According to HSE06, Ti12Zr3RhBa16O48 in R3m has a calculated band gap of 1.67 eV.

At the HSE06 level, IrZr7O16 in P1 shows a calculated band gap of 2.02 eV.

At the HSE06 level, MnSr2Si2O7 melilite shows a calculated band gap of 4.27 eV.

At the HSE06 level, Rb2Hg3Se4 in Ibam shows a calculated band gap of 2.10 eV.

At the HSE06 level, La8CrV7O32 in P1 shows a calculated band gap of 2.67 eV.

At the DD-r²SCANH with spin-orbit coupling level, Li2RbPS4 in I-42m shows a calculated band gap of 4.52 eV.

At the DD-r²SCANH with spin-orbit coupling level, chalcopyrite copper aluminium ditelluride shows a calculated band gap of 2.20 eV. Experimentally, CuAlTe2 (I-42d) has a band gap of 2.06 eV.

According to r2SCAN, alpha-quartz-type gallium(III) arsenate in P3121 has a calculated band gap of 4.04 eV.